HSE06 predicts that trigonal HfZrO (space group P3m1, #156) has an electronic DOS in a window of about ±0.4 eV centered on the Fermi energy of 0.211 states/eV per atom, a VRH shear modulus G of 114.5 GPa, a Young's modulus (Voigt–Reuss–Hill average) of 284.2 GPa, an elastic modulus C11 of 340.0 GPa, an elastic modulus C12 of 101.3 GPa and an elastic modulus C13 of 110.7 GPa.
r2SCAN gives a neutral scandium self-interstitial (Scᵢ) in trigonal Sc₆PtBi₂ (space group P31m, #157) (27-atom cell) an electronic DOS in a window of about ±0.4 eV centered on the Fermi energy of 0.884 states/eV per atom.